* monoclinic Ba4Co3NiGa8 (space group Cm, #8): PBEsol+DMFT calculated band gap Eg 0.00 eV